Simulation summary

Within RPBE//r2SCAN+rVV10, the reaction NH3(g) + CH3* → NH2* + CH4(g) (exchange with a surface group; the molecule's H atom bonds to the surface group's C atom, and the rest of the molecule stays on the surface) at a surface Ga atom on otherwise H-covered GaN(0001), strained by −3.0% in its plane (H on three top atoms in four, a neighbouring Ga bears H, 0.99 nm² cell) (remark: not checked against measurements; includes a rearrangement after desorption) is found to have a desorption energy of the gaseous product of -0.74 eV.